Computed values

Compound; Space group; System; Method; Remark; Result; experiment
Ir5Co4; Immm; (011) slab; r2SCAN meta-GGA; -; electron work function 5.21 eV; -
Mg2GeO4; Cmc2_1; (130) slab; r2SCAN meta-GGA; -; surface energy 1.02 J m⁻²; -
MoGeSi; I4mm; -; r2SCAN meta-GGA; -; "shear modulus of elasticity 173 GPa; Young modulus 401 GPa"; -
Ga2Mg3La; C2/m; (11-2) slab; r2SCAN meta-GGA; -; surface energy 0.97 J m⁻²; -
InRhEr; P-62m; -; r2SCAN meta-GGA; -; "mass density 10.35 g/cm^3; energy above the lowest-energy combination of other phases 7 meV per atom; DOS at E_F 0.57 per eV per atom"; -
CaNb2N3; P63/mcm; (21-30) surface; r2SCAN meta-GGA; -; electron work function 2.80 eV; -
CuBi2Se3Cl; P2_1/m; -; r2SCAN+rVV10; -; B_0 46 GPa; -
Ag5Ca2; Ibam; (110) slab; r2SCAN meta-GGA; -; surface energy 0.76 J m⁻²; -
Li2ZnSiS4; Pc; -; r2SCAN meta-GGA; -; "κ_lat along the a axis at 300 K from the phonon Boltzmann equation in r2SCAN 8.08 W/(m K); κ_lat,b (300 K, BTE, r2SCAN) 7.30 W/(m K); phonon thermal conductivity along the c axis at 300 K from r2SCAN Boltzmann transport calculations 7.32 W/(m K); Λ at κ_cum/κ_L = 0.5 (r2SCAN phonon BTE, 300 K) 128.6 nm; direction-averaged phonon thermal conductivity of the isotopically pure crystal at 300 K from the Boltzmann transport equation with r2SCAN 7.51 W/(m K); four-phonon (4ph) share of scattering among the phonons responsible for heat transport at 300 K from the Peierls–Boltzmann equation in r2SCAN 8.8 %"; -
Zn3Ga2O6; R3m; (11-26) surface; r2SCAN meta-GGA; -; surface energy 1.21 J m⁻²; -
Pt9WMg2; P4/mmm; -; r2SCAN meta-GGA; -; net spin moment 0.00 μB/atom; -
Ag4Pd6MgLi4Si16; F-43m; -; r2SCAN meta-GGA; -; "mass density 5.38 g/cm^3; energy above the lowest-energy combination of other phases 82 meV per atom; energy of cohesion 4.06 eV atom⁻¹; DOS at E_F 0.27 per eV per atom"; -
ZrY2O5; P2_1/c; temperature: 300; Boltzmann equation in the hybrid HSE06; -; HSE06 average phonon linewidth-to-frequency ratio at 300 K 8.2 %; -
hollandite-type MnO2; -; -; Boltzmann equation in r2SCAN+U; without scattering by spins; "lattice thermal conductivity anisotropy κ_max/κ_min at 300 K (r2SCAN+U, BTE) 3.09; κ_lat along the lowest-conductivity axis (T = 300 K, BTE, r²SCAN+U) 35.97 W/(m K); average lattice thermal conductivity at 300 K (r2SCAN+U) 61.0 W/(m K)"; thermal conductivity = 0.65 W/(m K) (α, 300 K, n-type, hydrothermally synthesized sample)
InHf5; P4/mmm; -; r2SCAN meta-GGA; -; average volume per atom 21.9 Å³/atom; -
jacobsite (Fe2MnO4); -; -; r2SCAN+U with independent particles and r2SCAN+U's gap, where absorption reaches 1 per μm; 0.62 eV above the gap; photon energy at which the absorption coefficient reaches 1 μm⁻¹ 1.65 eV; -
Fe8Si; C2/m; (40-1) slab; r2SCAN meta-GGA; -; surface energy 2.46 J m⁻²; -
AuGeTe; Pmn21; -; DFT-LDA; -; B_0 43 GPa; -
MnTa; Pm-3m; (211) slab, spin-restricted; r2SCAN meta-GGA; -; electron work function 3.83 eV; -
Ti8C4N3; C2/m; -; GGA-PBEsol; -; "shear modulus of elasticity 182 GPa; Young modulus 440 GPa"; -
AuInTe2; Ibam; -; r2SCAN+rVV10; -; average volume per atom 31.4 Å³/atom; -
Ir2MgSc3; P4/mmm; -; r2SCAN meta-GGA; -; heat of formation -0.79 eV atom⁻¹; -
GaFeMn; Pnma; -; r2SCAN+DMFT at 600 K with a fixed double counting, paramagnetic, with an assumed rate for phonons; -; "ρ(T = 600 K) calculated within DMFT 176 μΩ cm; paramagnetic DMFT Seebeck coefficient at 600 K -2 μV/K"; -
CdLiGe; P-6m2; -; r2SCAN meta-GGA; -; "mass density 5.51 g/cm^3; energy above the lowest-energy combination of other phases 11 meV per atom; energy of cohesion 2.39 eV atom⁻¹; DOS at E_F 0.16 per eV per atom"; -
HfY5N5; C2/m; -; r2SCAN meta-GGA; -; "mass density 6.80 g/cm^3; energy above the lowest-energy combination of other phases 76 meV per atom; energy of cohesion 6.37 eV atom⁻¹; DOS at E_F 0.27 per eV per atom"; -
Cu5Ge; R32; -; r2SCAN meta-GGA; -; "300 K resistivity of 8-nm-wide square nanowires from r2SCAN, corrected for spin-orbit interaction where applicable 20.0 μΩ cm; electron transport relaxation time τ_tr at 300 K (Drude model, r2SCAN, incl. any SOC correction) 13.3 fs; phonon-limited resistivity at 77 K from the Ziman formula (r2SCAN, including any spin-orbit correction) 1.53 μΩ cm; plasma energy ħω_p calculated with r2SCAN, including any SOC shift 6.38 eV; (1/ρ)(dρ/dT) of the phonon-limited resistivity at 300 K in r2SCAN with any SOC correction 0.356 % per K; resistivity anisotropy ρ_max/ρ_min 1.11"; -
AlCo2Fe2; R-3m; (11-20) slab; r2SCAN meta-GGA; -; surface energy 2.44 J m⁻²; -
CrWV2; F-43m; -; r2SCAN meta-GGA; -; "shear modulus of elasticity 54 GPa; Young modulus 151 GPa"; -
BaY2Se4O12; P-1; -; r2SCANh; -; static dielectric constant 12.0; -
GaV3N; Cmcm; -; r2SCAN meta-GGA; -; average volume per atom 11.8 Å³/atom; -
Al16Ni3Sc4; P4/mmm; (101) slab, spin-restricted; r2SCAN meta-GGA; -; surface energy 1.55 J m⁻²; -
BaTh3As4; R-3m; -; linear response in r2SCAN; -; λ_e-ph 0.29; -